PBEsol run on Pt₄SiGe₃ in Pmm2, no. 25 (remark: without LO-TO splitting) finished: highest Γ-point phonon frequency = 350 cm^-1
r²SCAN run on Ni₂CuY₃ in P4/mmm, no. 123 (remark: without LO-TO splitting) finished: highest Γ-point phonon frequency = 175 cm^-1
rVV10 run on GeTiS₂Se₂ in P3m1, no. 156 (remark: without LO-TO splitting) finished: highest Γ-point phonon frequency = 337 cm^-1
BEEF-vdW run on Pd2PtIn3 in P-3m1 (remark: without LO-TO splitting) finished: highest Γ-point phonon frequency = 140 cm^-1
PBEsol run on IrNaF₆ in R3̄, no. 148, uniaxial strain ε = +1.5% along [11̄00] (remark: without LO-TO splitting) finished: highest Γ-point phonon frequency = 660 cm^-1
MACE-MPA-0 (machine-learned potential) run on Ta₂ZrHfGe₂ in I4mm, no. 107, uniaxial strain ε = -1% along [110] (remark: without LO-TO splitting) finished: highest Γ-point phonon frequency = 228 cm^-1
PET-MAD-S 1.6 (machine-learned potential) run on Ga₄InP₂Sb₃ in R3m, no. 160 (remark: without LO-TO splitting) finished: highest Γ-point phonon frequency = 356 cm^-1
r²SCAN run on sodium tetrachloroindate in I4̄, no. 82 (remark: without LO-TO splitting) finished: highest Γ-point phonon frequency = 322 cm^-1
r²SCAN run on In₂Al₂PAs₃ in C2/m, no. 12 (remark: without LO-TO splitting) finished: highest Γ-point phonon frequency = 255 cm^-1
N12 run on AgKO₂ in Pmmm, no. 47 (remark: without LO-TO splitting) finished: highest Γ-point phonon frequency = 558 cm^-1
MACE-MPA-0 (machine-learned potential) run on InCu in P6₃/mmc, no. 194, uniaxial strain ε = +3% along [11̄00] (remark: without LO-TO splitting) finished: highest Γ-point phonon frequency = 205 cm^-1
PBEsol run on Sn₃Ge₇ in R3m, no. 160 (remark: without LO-TO splitting) finished: highest Γ-point phonon frequency = 260 cm^-1